Simulation summary

When an added Sb atom (bonded to 3 C at 2.09 to 2.10 Å; 0.5 Å into the 4H-SiC from the interface at the Si face (0001) of 4H-SiC) at a Si dangling bond (backed by three C) with Sb in place of the Si (charge +1; spin moment 1 μB; 0.5 Å into the 4H-SiC from the interface at the Si face (0001) of 4H-SiC) in a stack of SiO2 on the polar faces of 4H-SiC is calculated with HSE06 (remark: one small model of the interface), the IAO atomic charge of antimony in the electronic ground state is 1.20 e.